DFT results

## dimolybdenum nitride (No. 141)
DFT (PBE) results
density of states within about 0.2 eV of the Fermi level: 0.691 states/eV per atom

## TiMo₃CN₃ (No. 156)
vdW-DF-cx results
density of states within about 0.2 eV of the Fermi level: 0.310 states/eV per atom